Calculated properties

1. Lu2SbPO8 (P-42m): DFT (PBEsol) electron band mass 0.60 m_e
2. BiMgRb (P4/nmm): DFT-LDA (remark: doubtful: the gap is so narrow that the bands may be inverted) electron band mass 0.04 m_e
3. InK4Br5 (I4/m): DFT (r2SCAN) electron band mass 0.52 m_e
4. Hf5Zr3N8O4 (Imm2): DFT (r2SCAN) (remark: doubtful) electron band mass 0.36 m_e